{"formula": "As1 Bi1 In1 Sb1", "sg": "R3m", "case": "neutral Bi on the As site, 28-atom supercell", "xc": "DFT (r2SCAN)", "density of states within about 0.4 eV of the Fermi level [states/eV per atom]": 0.521}
{"formula": "Ta2N", "sg": "P-31m", "xc": "DFT (r2SCAN)", "density of states within about 0.4 eV of the Fermi level [states/eV per atom]": 0.340}
{"formula": "Cd4 Mg3", "sg": "C2/m", "xc": "DFT (LDA)", "density of states within about 0.4 eV of the Fermi level [states/eV per atom]": 0.364}
{"formula": "Ge1 Si7 Ta1 W3", "sg": "Cm", "xc": "DFT (PBE)", "density of states within about 0.4 eV of the Fermi level [states/eV per atom]": 0.220}
{"formula": "Ir1 Ru4", "sg": "P-3m1", "xc": "revPBE", "density of states within about 0.4 eV of the Fermi level [states/eV per atom]": 0.880}
{"formula": "C2 Si2 Sn1 Ta1", "sg": "Imm2", "case": "N replacing C (next to 4 Si), 25% N doping", "xc": "TPSS", "density of states within about 0.4 eV of the Fermi level [states/eV per atom]": 0.201}
{"formula": "TaWS3Se", "sg": "P3m1", "case": "Sb substituting for S (site 3 of 6), 16.7% Sb", "xc": "optB88-vdW", "density of states within about 0.4 eV of the Fermi level [states/eV per atom]": 0.309}
{"formula": "Ir1 O4 Ti1", "sg": "P-42_1m", "xc": "DFT (PBEsol)", "density of states within about 0.4 eV of the Fermi level [states/eV per atom]": 0.370}
{"formula": "Ir1 O8 Ru1 W2", "sg": "Cmm2", "case": "neutral Ir on the W site (site 2 of 2), 24-atom supercell", "xc": "DFT (PBE)", "remark": "doubtful: the average over energy may be far from the value at the Fermi level itself, and can even change the other way", "density of states within about 0.4 eV of the Fermi level [states/eV per atom]": 0.300}
{"formula": "S2 Se1 Sn2 Te1", "sg": "P3m1", "case": "Ga replacing Sn (next to 3 S and 3 Te), ε_biaxial = +1%, strain plane (0001) in the ordered-cell basis, Ga doping level 12.5%", "xc": "PBE+D3(BJ)", "remark": "doubtful: the average over energy may be far from the value at the Fermi level itself, and can even change the other way", "density of states within about 0.4 eV of the Fermi level [states/eV per atom]": 0.206}
{"formula": "ZrTiN2", "sg": "P3m1", "case": "Hf substituting for Zr, 1 in 9", "xc": "DFT (PBEsol)", "density of states within about 0.4 eV of the Fermi level [states/eV per atom]": 0.290}
{"formula": "ordered CdS0.75Te0.25", "sg": "R-3m", "case": "Al replacing Cd (next to 6 S), substitution level 1/16", "xc": "DFT (PBEsol)", "density of states within about 0.4 eV of the Fermi level [states/eV per atom]": 0.127}
{"formula": "Fe2AlO4 spinel", "sg": "Fd-3m", "case": "Sn substituting for Al, 1 in 4", "xc": "DFT (PBEsol)", "density of states within about 0.4 eV of the Fermi level [states/eV per atom]": 0.442, "spin polarisation near the Fermi level [%]": -79.77, "net spin moment of the cell [μB]": 34.99, "largest spin moment on one atom [μB]": 3.764}
{"formula": "Al6 Cu3 Pt1", "sg": "P3m1", "case": "neutral Al on the Cu site (site 2 of 3), 30-atom supercell", "xc": "DFT (r2SCAN)", "density of states within about 0.4 eV of the Fermi level [states/eV per atom]": 0.248}
{"formula": "Ni2 Pd1 Pt1 Si4", "sg": "Pm", "xc": "DFT (PBEsol)", "density of states within about 0.4 eV of the Fermi level [states/eV per atom]": 0.256}
{"formula": "Co2 Mn1 Ti1", "sg": "Fm-3m", "xc": "LAK", "remark": "doubtful", "density of states within about 0.4 eV of the Fermi level [states/eV per atom]": 0.319, "spin polarisation near the Fermi level [%]": 77.88, "largest spin moment on one atom [μB]": 3.300}
{"formula": "ordered Ta0.2Nb0.8N", "sg": "P-6m2", "case": "W replacing Ta, substitution level 1/4", "xc": "r²SCAN+SOC", "density of states within about 0.4 eV of the Fermi level [states/eV per atom]": 0.076}
{"formula": "O4 Ru1 Ti1", "sg": "Cmmm", "xc": "DFT (r2SCAN)", "density of states within about 0.4 eV of the Fermi level [states/eV per atom]": 0.374, "spin polarisation near the Fermi level [%]": -82.16, "largest spin moment on one atom [μB]": 1.144}
{"formula": "FeB-type TiSi", "case": "Ta replacing Ti, 12.5% Ta doping", "xc": "DFT (PBEsol)", "density of states within about 0.4 eV of the Fermi level [states/eV per atom]": 0.420}
{"formula": "Fe2 Si1", "sg": "I4/mmm", "case": "Sb replacing Si, substitution level 1/9", "xc": "DFT (PBEsol)", "density of states within about 0.4 eV of the Fermi level [states/eV per atom]": 0.872, "spin polarisation near the Fermi level [%]": -15.86, "net spin moment of the cell [μB]": 29.82, "largest spin moment on one atom [μB]": 1.811}
{"formula": "Ga2 Ge1 Li2 Si1", "sg": "P-4m2", "xc": "SCAN", "density of states within about 0.4 eV of the Fermi level [states/eV per atom]": 0.038}
{"formula": "Cu3 Ir1 Pt2", "sg": "P3m1", "case": "Ga replacing Pt (next to 6 Cu and 6 Pt), 25% Ga doping", "xc": "DFT (PBE)", "density of states within about 0.4 eV of the Fermi level [states/eV per atom]": 0.762, "spin polarisation near the Fermi level [%]": -1.97}
{"formula": "HfTi3N4", "sg": "Cmmm", "case": "Zr substituting for Ti (site 2 of 2), under +1% of biaxial strain in the (001) plane ({110} on the underlying cubic axes), 16.7% Zr", "xc": "PBE+SOC", "density of states within about 0.4 eV of the Fermi level [states/eV per atom]": 0.402}
{"formula": "Pt1 Si2 Ti1", "sg": "Pm", "case": "neutral Pt vacancy (next to 2 Pt, 6 Si and 2 Ti), 32-atom supercell", "xc": "DFT (PBE)", "density of states within about 0.4 eV of the Fermi level [states/eV per atom]": 0.617}
{"formula": "Mo1 Se4 Ta1", "sg": "P-6m2", "case": "neutral Ta vacancy, 24-atom supercell", "xc": "DFT (r2SCAN)", "density of states within about 0.4 eV of the Fermi level [states/eV per atom]": 0.281}
{"formula": "ordered W0.5Mo0.5Al5", "sg": "P312", "case": "In replacing Al (site 4 of 5), substitution level 1/40", "xc": "DFT (PBE)", "density of states within about 0.4 eV of the Fermi level [states/eV per atom]": 0.200}
{"formula": "Ge2 Mo1 Si6 Ta1 W2", "sg": "I4mm", "xc": "DFT (LDA)", "density of states within about 0.4 eV of the Fermi level [states/eV per atom]": 0.253}
{"formula": "C54-TiSi2", "case": "As replacing Si, +1% biaxial strain in the (001) plane, 1/24 doping", "xc": "DFT (PBE)", "density of states within about 0.4 eV of the Fermi level [states/eV per atom]": 0.350}
{"formula": "Al1 As1 Ti1", "sg": "Fdd2", "case": "+2.4% biaxial strain in the (001) plane, indexed on the ordered cell", "xc": "DFT (PBE)", "density of states within about 0.4 eV of the Fermi level [states/eV per atom]": 0.400}
{"formula": "rutile CrO2", "sg": "P4_2/mnm", "case": "Sc replacing Cr, substitution level 1/8", "xc": "DFT (PBEsol)", "density of states within about 0.4 eV of the Fermi level [states/eV per atom]": 0.364, "net spin moment of the cell [μB]": 13, "largest spin moment on one atom [μB]": 1.697}
{"formula": "C1 Si3", "sg": "P-4m2", "case": "P replacing Si (next to 4 Si), 3.33% P-doped, under +1.2% (001) epitaxial strain", "xc": "DFT (PBEsol)", "density of states within about 0.4 eV of the Fermi level [states/eV per atom]": 0.105}
{"formula": "Hf3 Sb2 W3", "sg": "R32", "case": "Ge replacing Sb, 25% Ge doping", "xc": "r²SCAN+D3(BJ)", "density of states within about 0.4 eV of the Fermi level [states/eV per atom]": 0.538}